PBE+D3 gives Bi₄Sn (No. 139) a formation enthalpy of 0.1 eV per atom. PBE+D3(BJ) gives 1T-SnSe₂ (No. 164) (strained +1.5% in shear between [1-100] and [11-20]) a min. optical phonon freq. at Γ (imag. as negative) of 122.7 cm-1. PBE+D3(BJ) gives NbMo₂TaS₈ (No. 187) a cell volume per atom of 18 A^3/atom. vdW-DF-C09 predicts that CsCl-type CsBr has a cell volume per atom of 36 A^3/atom.